| formula | symmetry | functional | free-carrier plasma frequency [eV] | r.m.s. Fermi speed [×10⁵ m/s] | bulk resistivity × electron mean free path [×10⁻¹⁶ Ω m²] | minimum plasma frequency [eV] | ħω_p (max) [eV] | figure of merit ρλ along the optimal transport axis [×10⁻¹⁶ Ω m²] |
|---|---|---|---|---|---|---|---|---|
| Ag-Zn-Al compound AgZn3Al4 | C2/m | r2SCAN | 8.36 | 11.1 | 8.34 | 7.67 | 9.10 | 7.36 |
| vanadium tungsten gallium carbide V4W2Ga3C3 | C2/c | r2SCAN | 3.80 | 3.81 | 14.1 | 2.20 | 4.39 | 11.0 |
| Mo-Pd compound MoPd4 | I4/m | r2SCAN | 4.13 | 3.19 | 10.8 | 4.09 | 4.21 | 10.6 |
| Ti-Co-Ga compound TiCo4Ga5 | P4/mmm | r2SCAN | 3.02 | 3.10 | 18.6 | 2.99 | 3.04 | 18.1 |